[GGA-PBEsol] Bi1 Fe2 O6 Sn1 in R3, #146 (remark: not the ground state): density of states within about 0.4 eV of the Fermi energy = 0.510 states/eV per atom, spin polarization around the Fermi energy = -93.25 %, highest spin magnetic moment among all atomic sites = 3.652 μB
[HSE03] C3 Nb4 Ta2 in Cm, #8: density of states within about 0.4 eV of the Fermi energy = 0.268 states/eV per atom
[optB86b-vdW] 1T-NbTe2: density of states within about 0.4 eV of the Fermi energy = 0.613 states/eV per atom
[r²SCAN] Cu3 Na1 O12 V4 in Im-3, #204, point defect Ni_Cu, 1 in 6: density of states within about 0.4 eV of the Fermi energy = 0.267 states/eV per atom, spin polarization around the Fermi energy = 81.64 %, total spin moment per cell = 3 μB, highest spin magnetic moment among all atomic sites = 1.493 μB
[GGA-PBEsol] Pt1 Ru6 in C2/m, #12, neutral point defect V_Pt, 35-atom cell: density of states within about 0.4 eV of the Fermi energy = 1.063 states/eV per atom
[r²SCAN] Al2 Cu1 Pt2 Ru1 in P-4m2, #115: density of states within about 0.4 eV of the Fermi energy = 0.655 states/eV per atom
[r2SCAN+SOC] Bi1 S2 Sc1 in C2/c, #15: density of states within about 0.4 eV of the Fermi energy = 0.153 states/eV per atom
[HSE] SnGe in Cm, As substituting for Ge (next to 2 Ge and 2 Sn), 1 in 18: density of states within about 0.4 eV of the Fermi energy = 0.102 states/eV per atom
[r²SCAN] Ni3 Si2 Zr1 in P6/mmm, #191, point defect Hf_Zr, 1 in 6: density of states within about 0.4 eV of the Fermi energy = 0.503 states/eV per atom, spin polarization around the Fermi energy = -7.51 %, total spin moment per cell = 10.24 μB, highest spin magnetic moment among all atomic sites = 0.421 μB
[r²SCAN] Ti4W4Co4NiPt3 in Immm: density of states within about 0.4 eV of the Fermi energy = 0.862 states/eV per atom, enthalpy of mixing ΔH_mix from the Pmmm end members TiWCoPt and TiWCoNi = 5.728 meV/atom
[r²SCAN] Sc2FeAl4Si2 in I4/mmm: density of states within about 0.4 eV of the Fermi energy = 0.403 states/eV per atom
[GGA-PBEsol] Nb2 O8 Ru1 W1 in Cmmm, #65: density of states within about 0.4 eV of the Fermi energy = 0.311 states/eV per atom, Hill-averaged shear modulus GH = 107.8 GPa, Hill Young's modulus EH = 284.7 GPa, ν_VRH = 0.320, polycrystalline longitudinal elastic wave velocity vl = 7.415 km s⁻¹, transverse sound velocity vt of the polycrystalline aggregate = 3.816 km s⁻¹
[r²SCAN] Al1 Co2 Ir2 Ti2 Zn1 in P-4m2, #115, neutral point defect Zn_Al, 32-atom cell: density of states within about 0.4 eV of the Fermi energy = 0.342 states/eV per atom, spin polarization around the Fermi energy = 48.34 %, total spin moment per cell = 3.517 μB, highest spin magnetic moment among all atomic sites = 1.041 μB
[LDA] Fe15 Pd1 in Pm-3m, #221, neutral point defect Pd_Fe (site 1 of 4), 32-atom cell: density of states within about 0.4 eV of the Fermi energy = 1.105 states/eV per atom, spin polarization around the Fermi energy = 5.16 %, total spin moment per cell = 63.47 μB, highest spin magnetic moment among all atomic sites = 2.268 μB
[r²SCAN] famatinite (Cu3SbS4), point defect Fe_Cu (site 1 of 2), 1 in 12: density of states within about 0.4 eV of the Fermi energy = 0.279 states/eV per atom, spin polarization around the Fermi energy = -0.20 %, total spin moment per cell = 3.828 μB, highest spin magnetic moment among all atomic sites = 3.279 μB
[GGA-PBEsol] Ag1 La2 P4 Pd3 in P-4m2, #115, point defect As_P (site 3 of 3), 25% As: density of states within about 0.4 eV of the Fermi energy = 0.343 states/eV per atom